According to RPBE//r2SCAN+rVV10, the reaction N-H* + TiCp(NMe2)3 → N-Ti(C5H5)(NMe2)2* + HNMe2 (first ligand exchange) on β-Si3N4(0001) with respective NH2 and NH surface densities of 6.0 and 6.0 nm⁻² (1.50 nm² cell) (remark: r2SCAN+rVV10 missed its lab check on barriers) has an energy barrier relative to the adsorbed reactants of 2.19 eV, a relative energy of the TS (separated reactants = 0) of 2.75 eV and a reverse activation energy relative to the adsorbed products of -0.24 eV.

According to HSE06-D3(BJ)//r2SCAN+rVV10 with a ωB97M-V cluster correction, the reaction SnH3* + H* → SnH2* + H2(g) (elimination from an adsorbed fragment; the group's H leaves with the other site's H) at the two atoms of one dimer (Ge-SnH3 and Ge-H) on otherwise H-passivated Ge(001)-2×1 surface (2.56 nm² cell) (remark: not checked against measurements) has an activation energy Ea of 1.80 eV.

According to rev-vdW-DF2//r2SCAN+rVV10, the reaction O-Fe(iPr-amd)* + H2 → O-FeH* + HiPr-amd (co-reactant's ligand exchange; following O-H* + Fe(iPr-amd)2 → O-Fe(iPr-amd)* + HiPr-amd; the grafted Fe is bonded to one O and one OH of the surface; iPr-amd = N,N'-diisopropylacetamidinato) on α-cristobalite SiO2(101) with 4.9 single Si-OH groups per nm² (1.63 nm² cell) (remark: r2SCAN+rVV10 missed its lab check on barriers; a lower path may exist) has an activation barrier relative to the adsorbed state of 0.64 eV, a saddle-point energy relative to the separated reactants of 0.57 eV, a reverse activation energy from the adsorbed products of 0.79 eV and an Ea,overall incl. desorption (largest energy increase from any state to a later one) of 1.57 eV.

At the RPBE//r2SCAN+rVV10 level, the reaction Si2H6(g) → SiH3* + SiH3* (dissociative adsorption; SiH3 goes to the Ga atom and SiH3 to the As atom) at the two atoms of one dimer (bare Ga and bare As) on clean GaAs(001)-c(4×4)α surface (the dimer is the middle one of its block, 1.28 nm² cell) (remark: r2SCAN+rVV10 missed its lab check on barriers) shows an activation barrier relative to the adsorbed state of 1.07 eV, a saddle-point energy relative to the separated reactants of 1.34 eV, a reverse reaction barrier of 1.49 eV and an overall barrier height, largest energy difference between any state and a later, higher one of 1.34 eV.

According to HSE06-D3(BJ)//r2SCAN+rVV10, the reaction F* + H* → HF(g) (recombinative desorption) at facing atoms of two dimer rows (Si-F and Si-H) on otherwise clean Si(001)-(2×1) surface (2.36 nm² cell) (remark: r2SCAN+rVV10 missed its lab check on barriers; a state with two lone dangling bonds may have a lower, spin-polarized form) has an activation energy Ea of 2.98 eV and a reverse activation energy from the adsorbed products of 0.68 eV.

According to HSE06-D3(BJ)//r2SCAN+rVV10, the reaction Mg(C5H5)2(g) → MgC5H5* + C5H5* (dissociative adsorption; MgC5H5 goes to the In atom and C5H5 to the P atom) at two top atoms that face each other across a trough (bare In and bare P) on InP(110) surface without adsorbates (1.47 nm² cell) (remark: r2SCAN+rVV10 missed its lab check on barriers; a lower path may exist) has an activation barrier relative to an intermediate of 1.34 eV, a saddle-point energy relative to the separated reactants of -0.12 eV, a backward barrier from an intermediate of 0.44 eV and an overall barrier height, largest energy difference between any state and a later, higher one of 1.34 eV.

According to r2SCAN+rVV10, the reaction O-Hf(C5H5)(NMe2)2* + H2O → O-Hf(C5H5)(NMe2)(OH)* + HNMe2 (co-reactant's ligand exchange; following O-H* + HfCp(NMe2)3 → O-Hf(C5H5)(NMe2)2* + HNMe2; the grafted Hf is bonded to two O and one OH of the surface) on hydroxylated m-ZrO2(001) with 7.5 bridging OH groups per nm² (1.07 nm² cell) (remark: this method missed its lab check on barriers; a higher saddle may lie on the way; the barrier may be largely the molecule's release from another site; the saddle may be that of another motion) has an activation barrier relative to the adsorbed state of 1.06 eV, a saddle-point energy relative to the separated reactants of 0.10 eV and a reverse activation energy from the adsorbed products of 0.80 eV.

At the r2SCAN+rVV10 level, the reaction Si2H6(g) → SiH3* + SiH3* (dissociative adsorption; SiH3 goes to the Al adatom and SiH3 to the Al rest atom) at an adatom and the nearest rest atom (bare Al and bare Al) on clean AlN(0001)-(2×2) surface with Al adatoms (1.00 nm² cell) (remark: this method missed its lab check on barriers; one fragment hasn't reached its own site; the saddle may be that of another motion) shows an energy barrier relative to the adsorbed reactants of 0.15 eV and a relative energy of the TS (separated reactants = 0) of -0.80 eV.